At the HSE06 on r2SCAN geometries level, the recoil ejection of H from the surface of β-Si3N4(0001) with 6.0 F per nm² and 6.0 NH per nm² (kick 25° from the outward normal at a random open azimuth to the H atom, which has 1 H-N bond to the surface and lies 0.45 Å below the highest atom, 1.50 nm² cell at 0 K) (remark: not checked against measurements) shows a frozen-geometry removal energy E_rem of neutral H of 5.13 eV.
According to PBEsol on r2SCAN geometries, the recoil ejection of Cl from the surface of initially clean Al(100) surface with Cl at a coverage of 0.8 × 10¹⁴ cm⁻² (PKA: outermost Cl with 2 Cl–Al bonds to the surface, direction: outward normal, cell: 1.27 nm², temperature: 0 K) (remark: the same calculation in r2SCAN missed its lab check on differences between elements' cohesive energies) has a frozen-geometry removal energy E_rem of neutral Cl of 3.69 eV.
At the r2SCAN+rVV10 on r2SCAN geometries level, the recoil ejection of HfF from the surface of initially bare monoclinic HfO2(-111), then modified (O replaced by 2 F: 0.8 per nm²) (kick along the outward normal to the group HfF as a whole with ligands that it shared with its neighbours, which has 6 Hf-O and 2 F-Hf bonds to the surface and whose Hf lies 1.59 Å below the highest atom, 1.31 nm² cell at 0 K) (remark: not checked against measurements) shows a rigid separation energy of neutral HfF from the surface (no atoms relaxed) of 20.51 eV.
According to RPBE on r2SCAN geometries, the recoil ejection of ZrF from the surface of monoclinic ZrO2(-111), initially bare, with O replaced by 2 F at 10.5 per nm² (outward-normal kick to the whole ZrF group incl. shared ligands, 3 Zr-O, 4 Zr-F and 1 F-Zr bonds to the surface, Zr 4.33 Å below the highest atom, 1.33 nm² cell, 0 K) (remark: not checked against measurements) has a rigid separation energy of neutral ZrF from the surface (no atoms relaxed) of 18.72 eV.
At the RPBE on r2SCAN geometries level, the recoil ejection of Si from the surface of bare CoSi2(111), ending in a Si-Co-Si trilayer (kick along the outward normal to the Si atom, which has 3 Si-Si and 3 Si-Co bonds to the surface and is outermost, 1.10 nm² cell at 0 K) (remark: not checked against measurements) shows a frozen-geometry removal energy E_rem of neutral Si of 5.40 eV.
According to PBEsol on r2SCAN geometries, the recoil ejection of SiCl2 from the surface of initially bare Si(100), with buckled dimers (p(2×2)), then modified (added Cl: 8.5 per nm²) (kick along the outward normal to the group SiCl2 as a whole, which has 2 Si-Si bonds to the surface and whose Si lies 3.57 Å below the highest atom, 1.18 nm² cell at 0 K) (remark: the same calculation in r2SCAN missed its lab check on differences between elements' cohesive energies) has a rigid separation energy of neutral SiCl2 from the surface (no atoms relaxed) of 3.58 eV.
At the r2SCAN+rVV10 on r2SCAN geometries level, the recoil ejection of Mo from the surface of bare Mo(100) (kick along the outward normal to the Mo atom, which has 9 Mo-Mo bonds to the surface and is outermost, 0.79 nm² cell at 0 K) (remark: the same calculation in r2SCAN missed its lab check on differences between elements' cohesive energies) shows a frozen-geometry removal energy E_rem of neutral Mo of 6.76 eV.
At the HSE06 on r2SCAN geometries level, the recoil ejection of Ga from the surface of clean GaN(10-10) (θ = 25° from the outward normal, φ random over open azimuths, Ga with 3 Ga-N surface bonds sitting 0.26 Å beneath the highest atom, 0.99 nm² cell, T = 0 K) (remark: not checked against measurements) shows a frozen-geometry removal energy E_rem of neutral Ga of 9.19 eV.
At the HSE06 on r2SCAN geometries level, the recoil ejection of F from the surface of 4.9 nm⁻² single-silanol α-cristobalite SiO2(101) modified by 4.9 nm⁻² HF (kick along the outward normal to the F atom, which has no covalent bonds to the surface and lies 1.97 Å below the highest atom, 1.63 nm² cell at 0 K) (remark: not checked against measurements; it's an ion on the surface but leaves neutral, so this includes moving an electron) shows a frozen-geometry removal energy E_rem of neutral F of 6.91 eV.
According to r²SCAN, the recoil ejection of S from the surface of initially clean Ru(0001) surface with S at a coverage of 1.3 × 10¹⁴ cm⁻² (PKA: outermost S with 3 S–Ru bonds to the surface, direction: outward normal, cell: 0.76 nm², temperature: 0 K) (remark: this method missed its lab check on differences between elements' cohesive energies) has a frozen-geometry removal energy E_rem of neutral S of 6.06 eV.
According to RPBE on r2SCAN geometries, the recoil ejection of O from the surface of fluorinated α-Al2O3 (0001) with terminal and bridging F coverages of 5.1 and 5.1 nm⁻² (O sitting 2.37 Å below the top atom, 3-fold coordinated to substrate Al, kicked straight out along the normal, lateral cell area 1.37 nm², 0 K) (remark: not checked against measurements) has a frozen-geometry removal energy E_rem of neutral O of 9.11 eV.
According to r²SCAN, the recoil ejection of S from the surface of initially clean Cu(111) surface with S at a coverage of 9.1 × 10¹⁴ cm⁻² (PKA: outermost S with 3 S–Cu bonds to the surface, direction: outward normal, cell: 0.66 nm², temperature: 0 K) (remark: this method missed its lab check on differences between elements' cohesive energies) has a frozen-geometry removal energy E_rem of neutral S of 6.08 eV.
At the HSE06 on r2SCAN geometries level, the recoil ejection of F from the surface of initially bare Ge(100), with buckled dimers (p(2×2)), then modified (added F: 6.3 per nm²) (kick along the outward normal to the F atom, which has 1 F-Ge bond to the surface and is outermost, 1.28 nm² cell at 0 K) (remark: the same calculation in r2SCAN missed its lab check on differences between elements' cohesive energies) shows a frozen-geometry removal energy E_rem of neutral F of 4.50 eV.
At the HSE06 on r2SCAN geometries level, the recoil ejection of OH from the surface of Si0.5Ge0.5(100) (2×1), H-capped on every dimer atom, with 19.6 nm⁻² of extra O added (whole OH group kicked along the outward surface normal, 1 O–Si bond to the surface, group's O atom 1.43 Å below the topmost atom, 1.22 nm² cell, 0 K) (remark: not checked against measurements) shows a rigid separation energy of neutral OH from the surface (no atoms relaxed) of 5.82 eV.
According to r²SCAN, the recoil ejection of WO from the surface of half-monolayer O on W(110), (2×1) structure with O in threefold-coordinated hollow sites (kick along the outward normal to the group WO as a whole with ligands that it shared with its neighbours, which has 10 W-W and 2 O-W bonds to the surface and whose W lies 1.20 Å below the highest atom, 1.13 nm² cell at 0 K) (remark: this method missed its lab check on differences between elements' cohesive energies) has a rigid separation energy of neutral WO from the surface (no atoms relaxed) of 12.01 eV.
At the r²SCAN level, the recoil ejection of Mg from the surface of hydroxylated MgO(111), with 13.1 bridging OH per nm² (Mg sitting 2.02 Å below the top atom, 6-fold coordinated to substrate O, kicked straight out along the normal, lateral cell area 0.91 nm², 0 K) (remark: not checked against measurements) shows a frozen-geometry removal energy E_rem of neutral Mg of 12.16 eV.
At the PBEsol on r2SCAN geometries level, the recoil ejection of Mo from the surface of monolayer MoS2 with O substituting for S at 8.6 per nm² (θ = 0° kick along the outward normal to Mo, anchored by 3 Mo-S and 3 Mo-O bonds, 1.63 Å below the highest atom, 1.40 nm² cell, 0 K) (remark: not checked against measurements) shows a frozen-geometry removal energy E_rem of neutral Mo of 14.75 eV.
At the PBEsol on r2SCAN geometries level, the recoil ejection of Ti from the surface of TiN(100) partially O-substituted on the N sublattice at 2.8 per nm², initially bare (θ = 0° kick along the outward normal to Ti, anchored by 3 Ti-N and 2 Ti-O bonds, 0.22 Å below the highest atom, 0.71 nm² cell, 0 K) (remark: not checked against measurements; the free atom's calculated spin isn't the real one's) shows a frozen-geometry removal energy E_rem of neutral Ti of 9.69 eV.
At the PBEsol on r2SCAN geometries level, the recoil ejection of Zn(SH) from the surface of zinc-blende ZnS(110), with one H2S for each top Zn, a third of them split into SH and H (kick along the outward normal to the group Zn(SH) as a whole, which has 3 Zn-S bonds to the surface and whose Zn lies 2.71 Å below the highest atom, 1.22 nm² cell at 0 K) (remark: not checked against measurements) shows a rigid separation energy of neutral Zn(SH) from the surface (no atoms relaxed) of 5.28 eV.
According to r²SCAN, the recoil ejection of B from the surface of unsupported monolayer h-BN (highest-lying B (3 B-N bonds to the surface) kicked 50° from the outward normal at a random open azimuth, 4.06 nm² in-plane cell, 0 K) (remark: not checked against measurements) has a frozen-geometry removal energy E_rem of neutral B of 16.90 eV.
According to PBEsol on r2SCAN geometries, the recoil ejection of F from the surface of fluorinated bixbyite In2O3(111) with 3.4 bridging F per nm² (PKA: outermost F with 2 F–In bonds to the surface, direction: outward normal, cell: 1.78 nm², temperature: 0 K) (remark: not checked against measurements) has a frozen-geometry removal energy E_rem of neutral F of 5.03 eV.